## CaCuN (space group #131)
DFT-r2SCAN results
atomic volume: 15.1 Å³ per atom